Computed values

amorphous InGaZnO4 of low density (4.75 g/cm³), Zn atom (bonded to 3 O; to 4 O without the defect; 2.47 Å from the defect) at an O vacancy (charge 0; the missing O was bonded to 2 In and 1 Zn; nearest metals In at 2.1 Å, In at 2.2 Å, Zn at 2.5 Å, Zn at 2.8 Å and Zn at 3.6 Å)
functional: r2SCAN meta-GGA
remark: not checked against measurements; a learned potential made the glass; with the core hole its sign may differ
initial-state Zn 1s binding-energy shift (relative to its element's mean in the defect-free film): 0.81 eV
initial-state Zn 1s binding-energy shift (relative to the same atom without the defect): 0.70 eV

a-InGaZnO (In:Ga:Zn = 1:3:2), Zn atom (neighbours O at 2.00, 2.05, 2.06, 2.10 and 2.12 Å; nearest metal Ga at 2.96 Å), melt-quench model no. 4, without defects
functional: r2SCAN meta-GGA
remark: not checked against measurements; a learned potential made the glass
initial-state Zn 1s binding-energy shift (relative to its element's mean in the defect-free film): -0.28 eV

a-InGaZnO (In:Ga:Zn = 5:1:6), Zn atom (bonded to 5 O; 3.00 Å from the defect) at interstitial H (charge -1; as H on metal; nearest metals Zn at 1.6 Å, In at 2.0 Å, Zn at 3.0 Å, Ga at 3.1 Å and Zn at 3.2 Å)
functional: r2SCAN meta-GGA
remark: not checked against measurements; a learned potential made the glass; usually not the lowest form at this charge; without the cell's charged background, about 0.2 eV higher per unit of positive charge; with the core hole its sign may differ
initial-state Zn 1s binding-energy shift (relative to its element's mean in the defect-free film): -0.07 eV
initial-state Zn 1s binding-energy shift (relative to the same atom without the defect): -0.07 eV

a-InGaZnO (In:Ga:Zn = 1:1:4), Zn atom (with a share of the trapped electrons; neighbours O at 1.99, 1.99 and 2.17 Å; nearest metal Ga at 2.51 Å; 1.54 Å from the defect) at an O vacancy (charge 0; the missing O was bonded to 1 Ga and 2 Zn; nearest metals Zn at 1.5 Å, Ga at 1.6 Å, Zn at 1.8 Å, Zn at 3.4 Å and In at 3.6 Å)
functional: r2SCAN meta-GGA
remark: not checked against measurements; a learned potential made the glass; with the core hole its sign may differ
initial-state Zn 1s binding-energy shift (relative to its element's mean in the defect-free film): 0.86 eV
initial-state Zn 1s binding-energy shift (relative to the same atom without the defect): 1.16 eV

amorphous In-Zn mixed oxide with a molar In-to-Zn ratio of 1:3, Zn atom (bonded to 4 O; 2.95 Å from the defect) at an O vacancy (charge +2; the missing O was bonded to 3 In and 1 Zn; nearest metals In at 2.0 Å, In at 2.2 Å, In at 2.6 Å, Zn at 2.8 Å and Zn at 2.9 Å)
functional: r2SCAN meta-GGA
remark: not checked against measurements; a learned potential made the glass; includes a lasting rearrangement of the glass; without the cell's charged background, about 0.2 eV higher per unit of positive charge; with the core hole its sign may differ
initial-state Zn 1s binding-energy shift (relative to its element's mean in the defect-free film): 0.25 eV
initial-state Zn 1s binding-energy shift (relative to the same atom without the defect): 0.28 eV

amorphous Ga-Zn mixed oxide with a molar Ga-to-Zn ratio of 1:1, Zn atom (bonded to 4 O; 2.03 Å from the defect) at an O vacancy (charge +2; the missing O was bonded to 1 Ga and 3 Zn; nearest metals Zn at 2.0 Å, Zn at 2.3 Å, Zn at 2.5 Å, Ga at 3.2 Å and Ga at 3.2 Å)
functional: r2SCAN meta-GGA
remark: not checked against measurements; a learned potential made the glass; includes a lasting rearrangement of the glass; without the cell's charged background, about 0.2 eV higher per unit of positive charge; with the core hole its sign may differ
initial-state Zn 1s binding-energy shift (relative to its element's mean in the defect-free film): 1.15 eV
initial-state Zn 1s binding-energy shift (relative to the same atom without the defect): 0.82 eV

a-InGaZnO (In:Ga:Zn = 2:1:2), Zn atom (bonded to 4 O; 3.70 Å from the defect) at an O vacancy holding one H (charge +1; as H on metal; the missing O was bonded to 3 In and 1 Ga; nearest metals Ga at 1.8 Å, In at 2.4 Å, In at 2.5 Å, In at 2.5 Å and Ga at 3.6 Å)
functional: r2SCAN meta-GGA
remark: not checked against measurements; a learned potential made the glass; without the cell's charged background, about 0.2 eV higher per unit of positive charge; with the core hole its sign may differ
initial-state Zn 1s binding-energy shift (relative to its element's mean in the defect-free film): 0.33 eV
initial-state Zn 1s binding-energy shift (relative to the same atom without the defect): -0.01 eV

a-InGaZnO (In:Ga:Zn = 1:3:6), Zn atom (bonded to 4 O; 3.03 Å from the defect) at an O vacancy (charge +2; the missing O was bonded to 2 Ga and 1 Zn; nearest metals Ga at 1.8 Å, Zn at 2.0 Å, Ga at 2.7 Å, Zn at 3.0 Å and Zn at 3.5 Å)
functional: r2SCAN meta-GGA
remark: not checked against measurements; a learned potential made the glass; includes a lasting rearrangement of the glass; without the cell's charged background, about 0.2 eV higher per unit of positive charge; with the core hole its sign may differ
initial-state Zn 1s binding-energy shift (relative to its element's mean in the defect-free film): 0.22 eV
initial-state Zn 1s binding-energy shift (relative to the same atom without the defect): 0.16 eV

a-InGaZnO (In:Ga:Zn = 2:1:1), Zn atom (bonded to 4 O; 2.84 Å from the defect) at interstitial H (charge -1; as a hydroxyl; nearest metals In at 2.5 Å, In at 2.7 Å, Zn at 2.8 Å, Zn at 2.8 Å and In at 2.9 Å)
functional: r2SCAN meta-GGA
remark: not checked against measurements; a learned potential made the glass; the structure isn't a minimum in HSE06; metals trap two of the electrons, and in HSE06 such forms are almost never as stable as charge +1; includes a lasting rearrangement of the glass; without the cell's charged background, about 0.2 eV higher per unit of positive charge; with the core hole its sign may differ
initial-state Zn 1s binding-energy shift (relative to its element's mean in the defect-free film): 0.43 eV
initial-state Zn 1s binding-energy shift (relative to the same atom without the defect): 0.36 eV

amorphous In-Zn mixed oxide with a molar In-to-Zn ratio of 1:5, Zn atom (bonded to 4 O; 3.19 Å from the defect) at interstitial H (charge -1; as H on metal; nearest metals Zn at 1.7 Å, Zn at 1.9 Å, Zn at 2.3 Å, Zn at 2.6 Å and Zn at 3.1 Å)
functional: r2SCAN meta-GGA
remark: not checked against measurements; a learned potential made the glass; usually not the lowest form at this charge; without the cell's charged background, about 0.2 eV higher per unit of positive charge; with the core hole its sign may differ
initial-state Zn 1s binding-energy shift (relative to its element's mean in the defect-free film): 0.10 eV
initial-state Zn 1s binding-energy shift (relative to the same atom without the defect): 0.02 eV

a-InGaZnO (In:Ga:Zn = 2:1:3), Zn atom (bonded to 4 O; 2.45 Å from the defect) at an O vacancy (charge 0; the missing O was bonded to 2 In and 2 Zn; nearest metals Zn at 1.6 Å, In at 1.7 Å, In at 2.4 Å, Zn at 2.4 Å and Zn at 3.7 Å)
functional: r2SCAN meta-GGA
remark: not checked against measurements; a learned potential made the glass; with the core hole its sign may differ
initial-state Zn 1s binding-energy shift (relative to its element's mean in the defect-free film): 0.22 eV
initial-state Zn 1s binding-energy shift (relative to the same atom without the defect): 0.28 eV

a-InGaZnO (In:Ga:Zn = 4:2:3), Zn atom (bonded to 4 O; 2.55 Å from the defect) at an O vacancy holding one H (charge -1; as H on metal; the missing O was bonded to 1 In, 1 Ga and 2 Zn; nearest metals In at 1.4 Å, In at 2.1 Å, In at 2.1 Å, Zn at 3.0 Å and Ga at 3.4 Å)
functional: r2SCAN meta-GGA
remark: not checked against measurements; a learned potential made the glass; metals trap two of the electrons, and in HSE06 such forms are almost never as stable as charge +1; without the cell's charged background, about 0.2 eV higher per unit of positive charge; with the core hole its sign may differ
initial-state Zn 1s binding-energy shift (relative to its element's mean in the defect-free film): 0.45 eV
initial-state Zn 1s binding-energy shift (relative to the same atom without the defect): 0.06 eV

amorphous In-Zn mixed oxide with a molar In-to-Zn ratio of 1:1, Zn atom (bonded to 4 O; 3.53 Å from the defect) at an O vacancy (charge 0; the missing O was bonded to 2 In and 1 Zn; nearest metals Zn at 1.7 Å, In at 1.7 Å, In at 2.1 Å, In at 3.2 Å and In at 3.4 Å)
functional: r2SCAN meta-GGA
remark: not checked against measurements; a learned potential made the glass; with the core hole its sign may differ
initial-state Zn 1s binding-energy shift (relative to its element's mean in the defect-free film): 0.25 eV
initial-state Zn 1s binding-energy shift (relative to the same atom without the defect): 0.07 eV

a-InGaZnO (In:Ga:Zn = 3:1:1), Zn atom (bonded to 4 O; 3.30 Å from the defect) at an O vacancy (charge +2; the missing O was bonded to 2 In, 1 Ga and 1 Zn; nearest metals Zn at 2.1 Å, In at 2.4 Å, Ga at 2.5 Å, In at 2.7 Å and Zn at 3.3 Å)
functional: r2SCAN meta-GGA
remark: not checked against measurements; a learned potential made the glass; includes a lasting rearrangement of the glass; without the cell's charged background, about 0.2 eV higher per unit of positive charge; with the core hole its sign may differ
initial-state Zn 1s binding-energy shift (relative to its element's mean in the defect-free film): 0.25 eV
initial-state Zn 1s binding-energy shift (relative to the same atom without the defect): 0.08 eV

amorphous Ga-Zn mixed oxide with a molar Ga-to-Zn ratio of 2:1, Zn atom (neighbours O at 1.82 and 1.92 Å; H at 1.58 Å; nearest metal Zn at 2.78 Å; 1.58 Å from the defect) at interstitial H (charge -1; as H on metal; nearest metals Zn at 1.6 Å, Zn at 1.7 Å, Zn at 2.4 Å, Zn at 2.8 Å and Ga at 3.5 Å)
functional: r2SCAN meta-GGA
remark: not checked against measurements; a learned potential made the glass; usually not the lowest form at this charge; includes a lasting rearrangement of the glass; without the cell's charged background, about 0.2 eV higher per unit of positive charge; with the core hole its sign may differ
initial-state Zn 1s binding-energy shift (relative to its element's mean in the defect-free film): 0.78 eV
initial-state Zn 1s binding-energy shift (relative to the same atom without the defect): 0.80 eV

amorphous In-Zn mixed oxide with a molar In-to-Zn ratio of 1:2, Zn atom (bonded to 4 O and 1 H; to 4 O without the defect; 1.84 Å from the defect) at interstitial H (charge -1; as H on metal; nearest metals Zn at 1.6 Å, Zn at 1.8 Å, Zn at 2.3 Å, Zn at 3.1 Å and In at 3.3 Å)
functional: r2SCAN meta-GGA
remark: not checked against measurements; a learned potential made the glass; usually not the lowest form at this charge; includes a lasting rearrangement of the glass; without the cell's charged background, about 0.2 eV higher per unit of positive charge; with the core hole its sign may differ
initial-state Zn 1s binding-energy shift (relative to its element's mean in the defect-free film): -0.06 eV
initial-state Zn 1s binding-energy shift (relative to the same atom without the defect): 0.06 eV